Calculated properties

1. the aqueous cleavage of the Ga-O bond of [Ga(OH)3-OSi(OH)3]⁻ (a cluster model of a silicate of Ga) by H2O2 (keeping its O-O bond), 3 further explicit waters, etchant at 1 mol/L, a path on which the metal first binds the new group: ωB97M-V/SMD//B3LYP-D4 (remark: this method missed its lab check; includes the metal's uptake of water; the metal may hold too few waters; forms with a further bridge, which can be much lower, were left out) Gibbs energy of the product complex relative to the separated reactants (25 °C) 18.8 kJ/mol
2. wet-etch step in which aqueous OH⁻ and N(CH3)4⁺ together break the Ge-Si bond of the SiGe model Ge(SiH3)(OH)2-SiH3, reactants plus 3 explicit H2O, preformed etchant complex conc. 1 M, associative mechanism: ωB97M-V/SMD//B3LYP-D4 (remark: this method missed its lab check) Gibbs energy of the product complex relative to the separated reactants (25 °C) -25.6 kJ/mol
3. aqueous-phase scission of the silicon–nitrogen bond in Si(CH3)(NH2)2-NHSiH3 (a molecular model for SiCN) by the HF2⁻ ion, associative attack at 1 molar etchant, with 3 more water molecules included explicitly: r2SCAN-D4/SMD//B3LYP-D4 (remark: this method missed its lab check) Gibbs energy of the product complex relative to the separated reactants (25 °C) -14.6 kJ/mol
4. aqueous Si-C scission with HF as the etching species (Si(NH2)3-CH2SiH3 cluster for SiCN), associative attack at 1 molar etchant, with 3 more water molecules included explicitly: ωB97M-V/C-PCM//B3LYP-D4 (remark: this method missed its lab check) Gibbs energy of the product complex relative to the separated reactants (25 °C) -118.1 kJ/mol